When an O atom (bonded to 2 In and 1 Zn at 1.96 to 2.04 Å) in underdense amorphous InGaZnO4 of density 5.53 g/cm³ (sample 1, generated by quenching, no defect introduced) is calculated with r2SCAN (remark: such values missed their lab check; a learned potential made the glass), the ¹⁷O quadrupolar coupling constant C_Q is 4.60 MHz and the asymmetry η_Q of the quadrupole coupling tensor is 0.60.